We ran MACE-MPA-0 (machine-learned potential) on hexagonal WO3 [P6/mmm] (at 8 GPa) and found that its relative enthalpy ΔH vs. the P4/ncc polymorph is 84.14 meV per atom.